Simulation summary

| formula | space group | case | theory | minimum H-Mo distance [Å] |
|---|---|---|---|---|
| cubic Mo (molybdenum) | Im3̄m | Ru_Mo-H_i pair, 108-site supercell, 3.61 Å apart, sharing 1 host neighbour, H beside 4 Mo | DFT (r2SCAN) | 1.83 |